First-principles data

monoclinic Eu5O4(SeO3)2Cl3 in No. 12; r2SCAN meta-GGA; formation energy -2.42 eV per atom
tetragonal Bi2SF4 in No. 136; r2SCAN meta-GGA; mean electron effective mass 0.20 electron masses
rhombohedral MgAg6Zn12 in No. 166; r2SCAN meta-GGA; electrons per atom (filled shells, Ag 4d) 9.9; band centre from the Fermi level (filled shells, Ag 4d) -5.39 eV; electrons per atom (filled shells, Zn 3d) 10; band centre from the Fermi level (filled shells, Zn 3d) -7.85 eV
monoclinic Na6HF5 in No. 12; r2SCAN meta-GGA; nearest neighbours (Na–F) 2.29 Å; nearest neighbours (Na–H) 2.33 Å
hexagonal Ba3CoN3 in No. 176; r2SCAN meta-GGA; field gradient Vzz (Ba) 13.9 ×10²¹ V/m²; field gradient's asymmetry (Ba) 0.15; quadrupole coupling size (Ba) 79.2 MHz; highest NQR line (Ba) 39.8 MHz; field gradient Vzz (Co) 7.00 ×10²¹ V/m²; field gradient's asymmetry (Co) 0.00
monoclinic C5H11KO8S in No. 4; r2SCAN+rVV10; elastic constant (C44) 6.2 GPa; elastic constant (C55) 11.7 GPa; elastic constant (C66) 11.6 GPa; elastic constant (C15) -0.9 GPa; elastic constant (C25) -3.9 GPa; elastic constant (C35) -3.1 GPa
triclinic GaSe2 in No. 2; r2SCAN+rVV10; hole mass (at 6° from a) 0.84 m_e; hole mass (at 17° from the normal to the ab plane) 2.6 m_e; hole mass (at 20° from b) 6.9 m_e
monoclinic Pt6Zn3Ga in No. 11; r2SCAN meta-GGA; resistivity times mean free path along worst axis 25.0 ×10⁻¹⁶ Ω m²
orthorhombic Zn2VO4 in No. 74; r2SCAN+U; mean spins with what they induce (V) 1 μB
tetragonal Cr2ReO6 in No. 136; r2SCAN+U; field gradient Vzz (Cr) 1.77 ×10²¹ V/m²; field gradient's asymmetry (Cr) 0.64; quadrupole coupling size (Cr) 6.41 MHz; highest NQR line (Cr) 3.42 MHz; field gradient Vzz (Re) -19.5 ×10²¹ V/m²; field gradient's asymmetry (Re) 0.55
cubic Co4MnSe8 in No. 216; r2SCAN meta-GGA; mean Bader basin volume (Co) 10.4 Å³; mean Bader basin volume (Mn) 14.2 Å³; mean Bader basin volume (Se) 24.6 Å³
orthorhombic VCoP in No. 62; HSE06 hybrid DFT; calculated band gap 0.24 eV